With PBEsol, we obtain for BaSrCo2O6 (P4/mmm) (started as P4/m) an enthalpy of formation of -1.73 eV atom⁻¹.